First-principles data

- monoclinic potassium lanthanum titanium oxide KLaTi<sub>2</sub>O<sub>6</sub> (C2/m): r²SCAN+D3(BJ) (remark: doubtful: it includes the strain energy of another functional's geometry) formation energy from the elements -3.26 eV per atom
- base-centered orthorhombic (BCO) NiTi, -1.5% biaxial strain parallel to (001): hybrid DFT (HSE06) average DOS within approximately ±0.2 eV of the Fermi level 0.243 states/eV per atom, avg. Fermi velocity v<sub>F</sub> 3.967 10⁵ m/s, elastic strain energy 3.958 meV atom⁻¹, average in-plane stress (σ<sub>xx</sub> + σ<sub>yy</sub>)/2 (tensile > 0) -3.558 GPa